Calculated properties

compound & symmetry & system & theory & remark & specific surface energy [J/m²] \\
\hline
2-manganese tetraphosphide (010) surface & - & 10.8 Å thin film & DFT-PBE & doubtful & 0.86 \\
barium disilicide (BaSi$_{2}$) & I4$_{1}$/amd, #141 & (110) facet, 8.3 Å thin film & revPBE & doubtful: it includes the strain energy of another functional's geometry & 0.47 \\
TaW$_{2}$ (001) surface & Fmmm, #69 & 13.5 Å thin film & EAM (force field) & - & 2.52 \\
CoFe & R-3m & (11-20) surface, 7.5 Å film & DFT-PBEsol & - & 2.75 \\